DFT results

Q: What does r²SCAN+rVV10 give for hexagonal CsZnP (space group P6₃/mmc)?
A: The density is 4.58 g/cm^3, the formation energy ΔE_cp relative to the most competing phases is -78 meV per atom and the atomisation energy per atom is 2.55 eV atom⁻¹.

Task: estimate the r²SCAN+rVV10 result for rhombohedral NiVO₃ (space group R3̄).
Answer: density 5.46 g/cm^3 and formation energy ΔE_cp relative to the most competing phases 12 meV per atom

Q: What does DFT-PBE give for cubic LiPdGa₂ (space group Fm3̄m)?
A: The density is 7.09 g/cm^3, the formation energy ΔE_cp relative to the most competing phases is -32 meV per atom, the atomisation energy per atom is 3.16 eV atom⁻¹ and the DOS at the Fermi level is 0.27 per eV per atom.

Task: estimate the DFT-r2SCAN result for orthorhombic Sr₂FeInO₅ (space group Ima2).
Answer: density 5.57 g/cm^3, formation energy ΔE_cp relative to the most competing phases 63 meV per atom and atomisation energy per atom 5.11 eV atom⁻¹

Task: estimate the DFT-r2SCAN result for orthorhombic RbKFe₄S₆ (space group Amm2).
Answer: density 3.16 g/cm^3, formation energy ΔE_cp relative to the most competing phases 0 meV per atom and atomisation energy per atom 4.08 eV atom⁻¹

Task: estimate the DFT-r2SCAN result for SrLaNiO4 (space group P4/mmm).
Answer: density 6.39 g/cm^3, atomisation energy per atom 5.73 eV atom⁻¹ and DOS at the Fermi level 0.13 per eV per atom

Task: estimate the r²SCAN+U+rVV10 result for rhombohedral MnScAlO₄ (space group R3m).
Answer: density 4.09 g/cm^3 and formation energy ΔE_cp relative to the most competing phases 48 meV per atom

Task: estimate the DFT-r2SCAN result for orthorhombic CdP₂.
Answer: density 4.12 g/cm^3, formation energy ΔE_cp relative to the most competing phases -45 meV per atom and atomisation energy per atom 2.82 eV atom⁻¹
In the lab, CdP2 (Pna21) shows a density of 4.18 g/cm³ (α, single crystal, X-ray).

Q: What does DFT-r2SCAN give for orthorhombic K₂AlF₅·H₂O (space group Cmcm)?
A: The density is 2.68 g/cm^3, the formation energy ΔE_cp relative to the most competing phases is -1 meV per atom and the atomisation energy per atom is 4.42 eV atom⁻¹.

Task: estimate the DFT-PBE result for rhombohedral SrUO₄.
Answer: density 7.71 g/cm^3 and atomisation energy per atom 6.58 eV atom⁻¹

Q: What does DFT-r2SCAN give for monoclinic Li₂MoO₄ (space group C2/c)?
A: The density is 2.92 g/cm^3, the formation energy ΔE_cp relative to the most competing phases is 42 meV per atom and the atomisation energy per atom is 5.16 eV atom⁻¹.
Experimentally, Li2MoO4 (R-3) has a density of 3.03 g/cm³ (single crystal).

Task: estimate the DFT-r2SCAN result for tetragonal ZrTiGe (space group I4/mmm).
Answer: density 6.41 g/cm^3, atomisation energy per atom 5.58 eV atom⁻¹ and DOS at the Fermi level 0.45 per eV per atom